Calculated properties

r²SCAN+SOC gives Bi₂S₄Zn (space group #227) a valence spin splitting of 0.00 meV, a valence spin splitting coefficient α of 0.00 eV Å, a conduction spin splitting of 0.00 meV and a conduction spin splitting coefficient α of 0.00 eV Å. r²SCAN+SOC predicts that Ba2PN3 (space group P-1) has a valence spin splitting of 0.00 meV, a valence spin splitting coefficient α of 0.00 eV Å, a conduction spin splitting of 0.00 meV and a conduction spin splitting coefficient α of 0.00 eV Å. r²SCAN+SOC predicts that Na4BaSb2 (space group R-3m) has a valence spin splitting of 0.00 meV, a valence spin splitting coefficient α of 0.00 eV Å, a conduction spin splitting of 0.00 meV and a conduction spin splitting coefficient α of 0.00 eV Å. r²SCAN+SOC predicts that BrCl₂OTa (space group #12) has a valence spin splitting of 0.00 meV, a valence spin splitting coefficient α of 0.00 eV Å, a conduction spin splitting of 0.00 meV and a conduction spin splitting coefficient α of 0.00 eV Å. r²SCAN+SOC predicts that C7H13N3O3 (space group P21) has a valence spin splitting of 0.00 meV and a conduction spin splitting of 0.00 meV. r²SCAN+SOC gives C₂₀H₁₇ClN₂O₄ (space group #1) a valence spin splitting of 0.00 meV and a conduction spin splitting of 0.00 meV. r²SCAN+SOC predicts that ClO₄STlZn (space group #14) has a valence spin splitting of 0.00 meV, a valence spin splitting coefficient α of 0.00 eV Å, a conduction spin splitting of 0.00 meV and a conduction spin splitting coefficient α of 0.00 eV Å. r²SCAN+SOC predicts that I₄LaNa (space group #10) has a valence spin splitting of 0.00 meV, a valence spin splitting coefficient α of 0.00 eV Å, a conduction spin splitting of 0.00 meV and a conduction spin splitting coefficient α of 0.00 eV Å. r²SCAN+SOC predicts that AsO₅Ta (space group #85) has a valence spin splitting of 0.00 meV, a valence spin splitting coefficient α of 0.00 eV Å, a conduction spin splitting of 0.00 meV and a conduction spin splitting coefficient α of 0.00 eV Å. r²SCAN+SOC predicts that HfO₇PbSi₂ (space group #5) has a valence spin splitting of 0.00 meV, a conduction spin splitting of 33 meV and a conduction spin splitting coefficient α of 0.27 eV Å. r²SCAN+SOC gives RbAg2VO4 (space group I-42m) a valence spin splitting of 0.00 meV and a conduction spin splitting of 0.00 meV. r²SCAN+SOC predicts that BaS₄Sn₂Tl₂ (space group #12) has a valence spin splitting of 0.00 meV, a valence spin splitting coefficient α of 0.00 eV Å, a conduction spin splitting of 0.00 meV and a conduction spin splitting coefficient α of 0.00 eV Å. r²SCAN+SOC predicts that CoLiS₂ (space group #164) has a valence spin splitting of 0.00 meV, a valence spin splitting coefficient α of 0.00 eV Å, a conduction spin splitting of 0.00 meV and a conduction spin splitting coefficient α of 0.00 eV Å. r²SCAN+SOC gives Rb2NaHfOF5 (space group I4mm) a valence spin splitting of 0.00 meV and a conduction spin splitting of 0.00 meV. r²SCAN+SOC gives NbO₁₂P₃Sn (space group #161) a valence spin splitting of 0.00 meV and a conduction spin splitting of 0.00 meV. r²SCAN+SOC gives H₄LiRbZn (space group #11) a valence spin splitting of 0.00 meV, a valence spin splitting coefficient α of 0.00 eV Å, a conduction spin splitting of 0.00 meV and a conduction spin splitting coefficient α of 0.00 eV Å. r²SCAN+SOC predicts that ordered CsI₀.₇₅Cl₀.₂₅ (space group #65) has a valence spin splitting of 0.00 meV, a valence spin splitting coefficient α of 0.00 eV Å, a conduction spin splitting of 0.00 meV and a conduction spin splitting coefficient α of 0.00 eV Å. r²SCAN+SOC gives Br₆Cd₂Pb (space group #12) a valence spin splitting of 0.00 meV, a valence spin splitting coefficient α of 0.00 eV Å, a conduction spin splitting of 0.00 meV and a conduction spin splitting coefficient α of 0.00 eV Å. r²SCAN+SOC predicts that MgCdSeS (space group P3m1) has a valence spin splitting of 0.00 meV, a conduction spin splitting of 0.00 meV and a conduction spin splitting coefficient α of 0.12 eV Å. r²SCAN+SOC gives NaGaS3 (space group P21) a valence spin splitting of 0.00 meV, a valence spin splitting coefficient α of 0.09 eV Å and a conduction spin splitting of 2 meV. r²SCAN+SOC predicts that S₄SnThTl₂ (space group #10) has a valence spin splitting of 0.00 meV, a valence spin splitting coefficient α of 0.00 eV Å, a conduction spin splitting of 0.00 meV and a conduction spin splitting coefficient α of 0.00 eV Å. r²SCAN+SOC gives ordered FrBr₀.₇₅Cl₀.₂₅ (space group #221) a valence spin splitting of 0.00 meV, a valence spin splitting coefficient α of 0.00 eV Å, a conduction spin splitting of 0.00 meV and a conduction spin splitting coefficient α of 0.00 eV Å. r²SCAN+SOC predicts that B₂Ba₄N₄O (space group #64) has a valence spin splitting of 0.00 meV, a valence spin splitting coefficient α of 0.00 eV Å, a conduction spin splitting of 0.00 meV and a conduction spin splitting coefficient α of 0.00 eV Å. r²SCAN+SOC predicts that ordered BiSI₀.₅Cl₀.₅ (space group #25) has a valence spin splitting of 220 meV and a conduction spin splitting of 270 meV. r²SCAN+SOC gives KRbS₂SeSi (space group #12) a valence spin splitting of 0.00 meV, a valence spin splitting coefficient α of 0.00 eV Å, a conduction spin splitting of 0.00 meV and a conduction spin splitting coefficient α of 0.00 eV Å. r²SCAN+SOC gives Mg₂PSe (space group #65) a valence spin splitting of 0.00 meV, a valence spin splitting coefficient α of 0.00 eV Å, a conduction spin splitting of 0.00 meV and a conduction spin splitting coefficient α of 0.00 eV Å. r²SCAN+SOC gives BaSr3Cl8 (space group I4/mmm) a valence spin splitting of 0.00 meV, a valence spin splitting coefficient α of 0.00 eV Å, a conduction spin splitting of 0.00 meV and a conduction spin splitting coefficient α of 0.00 eV Å. r²SCAN+SOC predicts that CdHg₂STe₂ (space group #36) has a valence spin splitting of 0.00 meV, a valence spin splitting coefficient α of 0.09 eV Å, a conduction spin splitting of 0.00 meV and a conduction spin splitting coefficient α of 0.28 eV Å. r²SCAN+SOC predicts that Fr2HgSe (space group Fm-3m) has a valence spin splitting of 0.00 meV, a valence spin splitting coefficient α of 0.00 eV Å, a conduction spin splitting of 0.00 meV and a conduction spin splitting coefficient α of 0.00 eV Å. r²SCAN+SOC predicts that InGaAl2Br8 (space group P-3m1) has a valence spin splitting of 0.00 meV, a valence spin splitting coefficient α of 0.00 eV Å, a conduction spin splitting of 0.00 meV and a conduction spin splitting coefficient α of 0.00 eV Å. r²SCAN+SOC gives Sr2B2O5 (space group P21/c) a valence spin splitting of 0.00 meV, a valence spin splitting coefficient α of 0.00 eV Å, a conduction spin splitting of 0.00 meV and a conduction spin splitting coefficient α of 0.00 eV Å. r²SCAN+SOC gives Cl₂F₄K₂Pd (space group #139) a valence spin splitting of 0.00 meV, a valence spin splitting coefficient α of 0.00 eV Å, a conduction spin splitting of 0.00 meV and a conduction spin splitting coefficient α of 0.00 eV Å.